| Compound | Symmetry | System | Theory | Remark | Result |
|---|---|---|---|---|---|
| BaLa2In2O7 | P42/mnm | neutral In vacancy, In-rich | DFT (r2SCAN) | - | unrelaxed formation energy 9.73 eV; change of net moment 1 μB |
| Ba2AlSn2 | C2/m | neutral Al vacancy, Al-rich | DFT (r2SCAN) | ends as Sn on Al's site beside a vacancy of Sn | unrelaxed formation energy 1.00 eV |
| Ag₂GeO₃ (silver metagermanate) | P2₁2₁2₁, orthorhombic | neutral vacancy on the O sublattice (VO), 4a position, fractional coordinates 0.15, 0.92, 0.96, oxygen-rich environment | DFT (r2SCAN) | - | unrelaxed formation energy 3.03 eV; change of net moment 0.0 μB |
| Cu₂Nb₈O₂₁ | C2/m, monoclinic | neutral vacancy on the Cu sublattice (VCu), in the copper-rich limit | DFT (r2SCAN) | - | unrelaxed formation energy -0.28 eV |
| Ca₃CuIrO₆ | C2/c, monoclinic | neutral vacancy on the Cu sublattice (VCu), in the copper-rich limit | DFT (r2SCAN) | - | unrelaxed formation energy 1.89 eV; change of net moment 1 μB |
| Ca₂BiO₂(AsO₄) | Cmc2₁, orthorhombic | neutral vacancy on the Bi sublattice (VBi), in the bismuth-rich limit | DFT (r2SCAN) | - | unrelaxed formation energy 8.27 eV; change of net moment 1 μB |
| monoclinic diarsenic tritelluride | - | neutral vacancy on the As sublattice (VAs), under As-rich conditions, 4i site with fractional coordinates 0.12, 0, 0.44 | r²SCAN+rVV10 | - | unrelaxed formation energy 1.94 eV |
| bulk Janus 3R-molybdenum sulfoselenide | - | neutral vacancy on the Mo sublattice (VMo), in the molybdenum-rich limit | r²SCAN+rVV10 | - | unrelaxed formation energy 6.80 eV; change of net moment 0.0 μB |
| TiRu₇O₁₆ | Immm, orthorhombic | neutral vacancy on the O sublattice (VO), in the oxygen-rich limit, 4e position at fractional coordinates 0.31, 0, 0 | DFT (r2SCAN) | - | unrelaxed formation energy 4.06 eV; change of net moment 1.1 μB |
| La₃AgSnS₇ | P6₃, hexagonal | neutral vacancy on the S sublattice (VS), 2b position, (x, y, z) = (1/3, 2/3, 0.25), S-rich chemical potential | DFT (r2SCAN) | - | unrelaxed formation energy 2.53 eV; change of net moment 0.0 μB |
| chalcopyrite zinc silicon diarsenide | I4̄2d, tetragonal | neutral vacancy on the As sublattice (VAs), in the arsenic-rich limit | DFT (r2SCAN) | - | unrelaxed formation energy 3.58 eV; change of net moment 1 μB |
| YSc₃O₆ | P2₁/m, monoclinic | neutral vacancy on the O sublattice (VO), in the oxygen-rich limit, 2e position at fractional coordinates 0.47, 0.25, 0.1 | DFT (r2SCAN) | - | unrelaxed formation energy 6.79 eV; change of net moment 0.0 μB |
| ZrAg2 | I4/mmm | neutral Zr vacancy, Zr-rich | DFT (r2SCAN) | Another defect let the crystal relax to a form that is 6 meV per atom lower, so the crystal may be unstable, though in a metal so small a gain may come from the sampling of k-points | unrelaxed formation energy 1.58 eV; change of net moment 1.1 μB |
| B2 cobalt monoaluminide | Pm3̄m, cubic | neutral vacancy on the Al sublattice (VAl), in the aluminum-rich limit | DFT (r2SCAN) | - | unrelaxed formation energy 3.77 eV; change of net moment 0.0 μB |
| AgCo₂S₄ | Fd3̄m, cubic | neutral vacancy on the Ag sublattice (VAg), in the silver-rich limit | DFT (r2SCAN) | - | unrelaxed formation energy 1.27 eV; change of net moment 0.0 μB |
| CdAl₄P₄Se | R3m, rhombohedral | neutral vacancy on the Se sublattice (VSe), in the selenium-rich limit | DFT (r2SCAN) | - | unrelaxed formation energy 3.59 eV; change of net moment 0.0 μB |